LDA predicts that Ti2Sn2S7Te [Pm] (remark: doubtful) has a N(E) within ~0.4 eV of E_F of 0.179 states/eV per atom.
PBE+D3 predicts that a B substitutional on C (site 1 of 2) in tetragonal C3GePb4 [P-4m2] (16.7% B doping) (remark: doubtful: the average over energy may be far from the value at the Fermi level itself, and can even change the other way) has a N(E) within ~0.4 eV of E_F of 0.168 states/eV per atom.
r2SCAN gives a C substitutional on B in orthorhombic osmium diboride (25% C doping) a N(E) within ~0.4 eV of E_F of 0.179 states/eV per atom.
r2SCAN predicts that orthorhombic HfMoO8V2 [Cmmm] has a N(E) within ~0.4 eV of E_F of 0.397 states/eV per atom, a spin polarisation near the Fermi level of 99.73 % and a maximum atom-resolved spin moment of 1.443 μB.
LDA gives a neutral Ni vacancy in tetragonal Co2Fe3Ni [P4/mmm] (24-atom simulation cell) a N(E) within ~0.4 eV of E_F of 1.087 states/eV per atom, a spin polarisation near the Fermi level of -62.11 %, a total magnetization of the cell of 47.62 μB and a maximum atom-resolved spin moment of 2.640 μB.
r2SCAN gives a neutral Ge vacancy (14-fold site) in TiNbGe4 [F222] (36-atom cell) a N(E) within ~0.4 eV of E_F of 0.344 states/eV per atom.
r2SCAN predicts that a neutral interstitial H atom in hexagonal Cd5Cu2 [P63/mmc] (28-atom simulation cell) has a N(E) within ~0.4 eV of E_F of 0.224 states/eV per atom.
r2SCAN+D3(BJ) gives a Sb substitutional on S (next to 3 Mo) in hexagonal MoS4Ti [P-6m2] (1 out of 16) a N(E) within ~0.4 eV of E_F of 0.415 states/eV per atom.
PBEsol gives a neutral interstitial H atom in tetragonal titanium diantimonide [I4/mcm] (24-atom simulation cell) a N(E) within ~0.4 eV of E_F of 0.429 states/eV per atom.
LDA predicts that W6CoIr [Pm-3] has a N(E) within ~0.4 eV of E_F of 1.119 states/eV per atom, a spin polarisation near the Fermi level of -4.49 % and a maximum atom-resolved spin moment of 0.643 μB.
AM05 predicts that a neutral Ge vacancy (next to 2 Ge, 3 Si and 5 W) in orthorhombic GeSiW [Fmm2] (27-atom simulation cell) has a N(E) within ~0.4 eV of E_F of 0.356 states/eV per atom.
PBE+D3 gives a neutral Sn vacancy (next to 3 S and 3 Te) in Sn2S3Te [P3m1] (24-atom cell) a N(E) within ~0.4 eV of E_F of 0.170 states/eV per atom.
LDA gives a W substitutional on Nb in cubic ordered Ta0.75Nb0.25C [Pm-3m] (1 out of 4) a N(E) within ~0.4 eV of E_F of 0.334 states/eV per atom.
r2SCAN gives Pt2GeSi [Pmc21] a N(E) within ~0.4 eV of E_F of 0.235 states/eV per atom.
LDA predicts that tetragonal Ir3V [I4/mmm] has a N(E) within ~0.4 eV of E_F of 0.811 states/eV per atom.
PBEsol predicts that Cl substituting for O (next to 4 Ni) in AuNiO2 [P-4m2] (12.5% Cl) has a N(E) within ~0.4 eV of E_F of 0.643 states/eV per atom.